HSE06 gives Y2SiTe [P4/mmm, tetragonal] (remark: without LO-TO splitting) a top zone-centre optical mode of 234 cm-1.